Computed values

Formula, Symmetry, Case, Method, Result
Ir2Nb3V3, R32, -, MACE-MPA-0 (machine-learned potential), volume per atom 15 A^3/atom
Ga2Zn2CaBa, P-3m1, -, PET-OMat-S (machine-learned potential), minimum optical phonon frequency ω_min at the Γ point (imaginary modes negative) 55.02 cm-1
Al4CuAg, P4/mmm, -, PBEsol, theoretical band-gap energy 0.0 eV
AcCsSe2, P6_3/mmc, using the CsAcS2 cell parameters, MVS, theoretical band-gap energy 3.0 eV